InAl3O6 [R3, rhombohedral], substitutional N on the O site (4-fold site), 16.7% N substitution by DFT-PBEsol → total magnetic moment per cell 1 μB, maximum spin magnetic moment on a single atom 0.268 μB
Pb8SnSiGe2 [I4/mmm, tetragonal] by DFT-PBEsol → N(E) within ~0.4 eV of EF 0.412 states/eV per atom